When cubic Ca2 H6 Zn1 [Fm3̄m, no. 225] is calculated with DD-r2SCANH with spin-orbit coupling, the calculated bandgap energy is 2.21 eV.